DFT results

compound  system  functional  remark  result
clean Ru(0001)  surface Ru atom (bonded to 9 Ru, and to Cl of the adsorbate; level with the adsorbate-free surface's top heavy atom; one of 2 alike) beside intact adsorbed SiMeCl3, surface concentration Γ = 0.99 nm⁻²  RPBE ΔSCF on r2SCAN+rVV10 geometries  its lab check passed, but had no case like this; at best metastable, as a reacted form is lower  core-level Ru 3d5/2 binding energy (from the Fermi level, calibrated to one measured line) 279.69 eV; core-level Ru 3d5/2 binding-energy shift (relative to the substrate's own line) -0.30 eV
(101) surface of α-cristobalite SiO2 with Si-CH3 groups at a coverage of 4.9 nm⁻²  Ru atom (in O4Ru; bonded to 4 O) of reacted RuO4 (turned into CH3O4Ru (with CH3 from the slab, on Si)), surface concentration Γ = 0.61 nm⁻²  HSE06 ΔSCF on r2SCAN+rVV10 geometries  its lab check passed, but had no case like this; its calibration, in a metal, may not carry over; other products may be lower; less sure, as electrons probably drifted into a level that the hole pulls down; functionals disagree widely; less sure for a transition metal in a compound  core-level Ru 3d5/2 binding energy (from the vacuum level of the adsorbate-free surface, calibrated to one measured line) 291.80 eV
(110) face of silicon whose topmost atoms each carry a single hydrogen atom  Ru atom (in HO4Ru; bonded to H and 4 O, and to 2 Si of the surface) of reacted RuO4 (split into HO3Ru (with H from the slab, on Si) and O (on Si)), surface concentration Γ = 0.80 nm⁻²  HSE06 ΔSCF on r2SCAN+rVV10 geometries  its lab check passed, but had no case like this; its calibration, in a metal, may not carry over; other products may be lower; less sure for a transition metal in a compound  core-level Ru 3d5/2 binding energy (from the vacuum level of the adsorbate-free surface, calibrated to one measured line) 285.41 eV
bare RuAl(110) surface  surface Ru atom (bonded to 6 Al and 4 Ru, and to 3 C of the adsorbate; 0.4 Å above the adsorbate-free surface's top heavy atom) beside intact adsorbed (2,4-dimethylpentadienyl)(ethylcyclopentadienyl)ruthenium, surface concentration Γ = 1.00 nm⁻²  RPBE ΔSCF on r2SCAN+rVV10 geometries  its lab check passed, but had no case like this; partly dissociated, with a bond stretched by over 18%; its calibration, in a metal, may not carry over  core-level Ru 3d5/2 binding energy (from the Fermi level, calibrated to one measured line) 279.43 eV
clean Pd(111)  Ru atom (bonded to 4 O) of intact adsorbed RuO4, surface concentration Γ = 0.95 nm⁻²  RPBE ΔSCF on r2SCAN+rVV10 geometries  its lab check passed, but had no case like this; its calibration, in a metal, may not carry over; less sure for a transition metal in a compound  core-level Ru 3d5/2 binding energy (from the Fermi level, calibrated to one measured line) 282.80 eV